| compound | system | theory | remark | thermodynamic transition level ε(0/-1) relative to the 4H-SiC valence band maximum [eV] |
|---|---|---|---|---|
| interstitial oxygen close to the interface of SiO<sub>2</sub> with the (11-20) face of 4H-SiC | on the a-SiO<sub>2</sub> side, 0.8 Å from interface 1, bonds to Si: 2 at charge 0, 2 at charge -2 | TASK | one site in one model; a metastable level in HSE06; its rebonding leaves an atom further out short of a bond; the defect moves or rebonds away from this site; its depth differs with its charge; the same calculation in HSE06 missed its lab check | 1.15 |